- α-aluminium oxide, substitutional Y impurity at the Al site paired with a substitutional Hf impurity at the Al site, charge -1, atom: Y with 6 O at 2.08 to 2.36 Å, part of the defect: HSE06 ΔSCF on r2SCAN geometries (remark: such values missed their lab check, which had only other elements) core-level Y 3d binding-energy shift (relative to Y on Al's site at charge 0) -1.85 eV
- A-lanthanum(III) oxide, interstitial H paired with a substitutional Y impurity at the La site, charge +1, atom: Y with 6 O at 2.17 to 2.55 Å and 1 H at 2.42 Å, part of the defect: PBEsol ΔSCF on r2SCAN geometries (remark: such values missed their lab check, which had only other elements) core-level Y 3d binding-energy shift (relative to Y on La's site at charge 0) -0.08 eV